one P atom on defective freestanding ML 1H-WS₂ (single S vacancy in the top plane) (TS geometry for crossing the membrane) was studied in rev-vdW-DF2 on r²SCAN+rVV10 geometries (remark: bonds of the sheet break open; new bonds form within the sheet; a lower path may be missing), where its total magnetic moment equals 1 Bohr magnetons.
Within DFT-HSE06, a defect pair of a F-on-O substitution and a La-on-Hf substitution in ordered Hf₀.₅Zr₀.₅O₂ [Pc] (polar orthorhombic phase, Hf and Zr in alternate (001) planes, charge -1, spin 1/2, on the O site with 1 Hf and 2 Zr at a mean 2.11 Å, about C1 symmetry, nucleus: La with 7 O at 2.21 to 2.82 Å and 1 F at 2.44 Å, part of the defect, 3.83 Å from the atom with the most spin) (remark: hardly checked against measurements for such a metal; the isotropic part lacks core polarization) is found to have a smallest-magnitude principal value of the ¹³⁹La hyperfine tensor of -0.41 MHz, a lanthanum-139 principal hyperfine constant A2 (second largest in magnitude) of 0.63 MHz and a principal ¹³⁹La hyperfine coupling of largest magnitude of -0.87 MHz.
A Si atom (in C3H9Si; bonded to 3 C, and to F of the surface) of reacted SiMe3Cl (split into C3H9FSi (with F from the slab, with no bond to the surface) and Cl (on Ga)) on GaN(10-10), with one F on each top Ga and one H on each top N (coverage 1.01 × 10¹⁴ cm⁻²) was studied in HSE06 ΔSCF on r²SCAN+rVV10 geometries (remark: its lab check passed, but had no case like this; other products may be lower), where its Si 2p3/2 BE (vs. E_vac of the adsorbate-free surface, one-point calibration to experiment) equals 107.07 eV.
A defect pair of a B substitutional and Mn at an interstitial site in diamond cubic Si [Fd3̄m] (net charge 0, Cs with pseudo-C3v symmetry) was studied in PBEsol at r²SCAN's lattice, where its average B–Si bond length (4 bonds of the defect B, 64-site supercell, single k-point) equals 2.114 Å.
*N₂H₄ + *I → *NH₂NH + *HI on Cu(111) was studied in harmonic transition-state theory on r²SCAN+rVV10//rev-vdW-DF2 (remark: the same calculation in rev-vdW-DF2 missed its lab check on barriers; the path's real top is probably higher; only an estimate, as no saddle converged), where its log10 of the reverse rate constant in s⁻¹ at 300 °C, per site at unit coverages equals 12.1.
Within r²SCAN+rVV10 on rev-vdW-DF2 geometries, an ordered monolayer of the carboxylic acid C7H6O2 (R-COOH → RCOO* + ½ H2, R = phenyl) on bare CoSi2(111), ending in a Si-Co-Si trilayer (4.1 molecules per nm², 2 per cell) (remark: this kind of calculation missed its lab check; such changes were mostly too negative) is found to have a work function shift ΔΦ on coating of -2.86 eV.
Within r²SCAN+rVV10//rev-vdW-DF2, the reaction Ti(N(CH3)2)2Cl2* → Ti(N(CH3)2)Cl2* + N(CH3)2* on Al-terminated Al3Ti(110) precovered with 2.9 N(CH3)2 per nm² (supercell area of 1.4 nm²) (remark: the same calculation in rev-vdW-DF2 missed its lab check on clean surfaces' barriers; may include the slab's own magnetism; the layer rearranges into a higher form than its reference, and a lower one may exist) is found to have an energy of the activated complex relative to the reactant in the gas phase of 0.22 eV and a change in transition-state energy from the clean surface, with both energies relative to the gas of 1.83 eV.
Within DFT-r2SCAN, the nearest metal to an H on metal at an O vacancy holding one H (charge +1) in amorphous oxide with a metal composition of In:Ga:Zn = 3:1:1 (remark: such values missed their lab check; a learned potential made the glass) is found to have a mean absolute ⁶⁷Zn NQCC (C_Q) across 6 sites where that atom is Zn of 18.9 MHz, a minimum magnitude of the ⁶⁷Zn quadrupolar coupling constant C_Q over 6 sites where that atom is Zn of 8.9 MHz, a maximum absolute nuclear quadrupole coupling constant C_Q of zinc-67 among 6 sites where that atom is zinc of 31.2 MHz and a variability (1 SD) in the magnitude of the ⁶⁷Zn QCC (C_Q) across 6 Zn-occupied sites of 8.0 MHz.